When ZnAl2O4(111) (Fd-3m) covered by Pt(111) (Fm-3m), coincidence cell 2 is calculated with r2SCAN+rVV10, the shortest distance across the interface is 2.24 Å.
When K2PdCl6(110) (Fm-3m) covered by Al(110) (Fm-3m) is calculated with r2SCAN+rVV10 (remark: this method failed a lab check: work of separation), the interface separation energy is 1.33 J/m^2.